Simulation summary

AuInS2 (space group P-4m2) by PET-OMat-S (machine-learned potential) => formation energy -0.29 eV/atom
Ba3As2 (space group #164) by r²SCAN => formation energy -1.32 eV/atom
TaNiCuAl (space group #216) by r²SCAN => formation energy -0.28 eV/atom
MgYSn2 (space group #123) by SCAN => formation energy -0.58 eV/atom
Ag3Al5 (space group P2/m) by PET-MAD-S 1.6 (machine-learned potential) => formation energy -0.03 eV/atom
Mg2LaTaO6 (space group #148) by HSE06 => formation energy -2.99 eV/atom
Cu4Cd2SiGeS8 (space group #6) by WC (remark: doubtful: it includes the strain energy of another functional's geometry) => formation energy -0.49 eV/atom
MgTiPdIn (space group #216) by LDA => formation energy -0.38 eV/atom